trigonal LiScSeTe [P3m1, trigonal] | r2SCAN+rVV10, harmonic | highest phonon by r2SCAN with dispersion forces: 429 cm⁻¹ | most imaginary phonon (negative, or 0 if there is none) by r2SCAN: 0 cm⁻¹ | lowest optical phonon at Γ (negative if imaginary) by r2SCAN: 95 cm⁻¹